With ωB97X-D3(BJ), we obtain for the transition state of the gas-phase ligand exchange Ir(CH2CHCHCH2)Cp + Al(CH3)3 → Ir(CH2CHCHCH2)(CH3) + Al(CH3)2Cp (singlet path, step 2 of 2) a modulus of the imaginary frequency ω‡ of 132 cm-1, an iridium–aluminum interatomic distance for the additional bond joining the reactants of 2.51 Å, a Mayer bond order for the additional inter-reactant Ir-Al bond of 0.25 and a net charge of the first reactant fragment from Hirshfeld population analysis of 0.09 e.